Calculated properties

- LaLuP$_{2}$ [R$\bar{3}$m, #166], P2/m atomic arrangement with 50% mixed pairs: MACE-MPA-0 (machine-learned potential) ΔE vs. R$\bar{3}$m order 0.001 meV atom⁻¹